First-principles data

ScGa3 in #194 was studied in r²SCAN, where its per-atom electron population of the occupied Sc(3d) states equals 2.0, its centroid of the occupied Sc 3d PDOS (EF = 0) equals -2.19 eV, its per-atom electron population of the occupied Ga(4s) states equals 1.1, its centroid of the occupied Ga 4s PDOS (EF = 0) equals -6.32 eV, its per-atom electron population of the occupied Ga(4p) states equals 2.1 and its centroid of the occupied Ga 4p PDOS (EF = 0) equals -3.92 eV.
Within r2SCAN shifted to the HSE06 gap, Cu2InAlSe4 in #121 is found to have a n∞ of 2.74, a high-frequency dielectric constant ε∞ of 7.49, a real part of the complex refractive index at 589 nm of 2.94, an optical anisotropy Δn in the long-wavelength limit of 0.056, an optical birefringence at 589 nm of 0.052 and a photon energy at which the direct absorption coefficient reaches 1 μm⁻¹ of 1.21 eV.
Within r2SCAN+U, Cu3ZnCo4O12 in #204 is found to have an Im ε_inter at ħω = 3 eV of 9.4 and an Im ε_inter at ħω = 5 eV of 6.7.
Within r²SCAN, L21 Cu2TiAl is found to have a shear modulus of 67.0 GPa, a Young modulus of 175 GPa, a Poisson's ratio σ of 0.31, a ρ of 6.27 g cm⁻³, a bulk modulus (K) of 150 GPa and an A^U of 2.2.
Within r2SCAN shifted to the HSE06 gap, PbMnPa2O8 in #65 is found to have a n∞ of 2.48, a high-frequency dielectric constant ε∞ of 6.17, a real part of the complex refractive index at 589 nm of 2.47, an optical anisotropy Δn in the long-wavelength limit of 0.341, an optical birefringence at 589 nm of 0.878 and a photon energy at which the direct absorption coefficient reaches 1 μm⁻¹ of 1.19 eV.
Within r²SCAN, MgTa4Ru5 in #123 is found to have an Im ε_inter at ħω = 0.5 eV of 51, an Im ε_inter at ħω = 0.75 eV of 46, an Im ε_inter at ħω = 1 eV of 29, an Im ε_inter at ħω = 1.25 eV of 26, an Im ε_inter at ħω = 1.5 eV of 21 and an Im ε_inter at ħω = 2 eV of 20.
Within r2SCAN+rVV10 shifted to the HSE06 gap, Ag3I2F in Cmcm is found to have a n∞ of 2.22, a high-frequency dielectric constant ε∞ of 4.94, a real part of the complex refractive index at 589 nm of 2.34, an optical anisotropy Δn in the long-wavelength limit of 0.088, an optical birefringence at 589 nm of 0.086 and an Abbe no. of 14.
Zn4In in #63 was studied in r²SCAN, where its ⟨q_Bader⟩(Zn) equals -0.03 e and its ⟨q_Bader⟩(In) equals 0.14 e.